We ran r2SCAN+rVV10 on NbI4Br (I4) and found that its D_calc is 4.77 g/cc, its energy relative to competing phases is 51 meV per atom and its cohesive energy of the solid is 2.92 eV per atom.
We ran r2SCAN on Ca2FeIrO6 double perovskite and found that its D_calc is 6.31 g/cc, its cohesive energy of the solid is 5.38 eV per atom and its electronic density of states at the Fermi level N(E_F) is 0.243 per eV per atom.
We ran r2SCAN on LuFeCo5P4 (Amm2) and found that its D_calc is 8.54 g/cc, its cohesive energy of the solid is 4.87 eV per atom and its electronic density of states at the Fermi level N(E_F) is 0.34 per eV per atom.
When SrSiH2 (Pnma) is calculated with r2SCAN, the heat of formation is -0.44 eV per atom.
When GdNi4Si (Cmmm) is calculated with r2SCAN, the D_calc is 8.66 g/cc, the energy relative to competing phases is -52 meV per atom, the cohesive energy of the solid is 5.11 eV per atom and the electronic density of states at the Fermi level N(E_F) is 0.60 per eV per atom.
When VRhGe (Pnma) (no spin) is calculated with r2SCAN, the D_calc is 8.83 g/cc, the cohesive energy of the solid is 5.09 eV per atom and the electronic density of states at the Fermi level N(E_F) is 0.34 per eV per atom.
When Li3Mn(CN2)N (P4/nmm) is calculated with r2SCAN, the D_calc is 2.48 g/cc, the energy relative to competing phases is 25 meV per atom and the cohesive energy of the solid is 4.42 eV per atom.
We ran PBEsol+DMFT at 600 K with U = 6.7 eV and a fixed double counting on NiPd3Zn (I4mm) (u: 6.7, double counting: fixed, kelvin: 600) and found that its magnetic-ion contribution to the states at the poorer edge of the DMFT gap (0 if there is no gap or a wide band sets it) is 0.0 %.